{"compound": "perovskite SrTiO3/SrZrO3 (001) superlattice", "system": "3 and 1 cation planes in turn, stress-free", "method": "LDA", "remark": "not checked against measurements", "energy relative to 0.75 perovskite SrTiO3 + 0.25 perovskite SrZrO3 [meV per formula unit]": 53.8}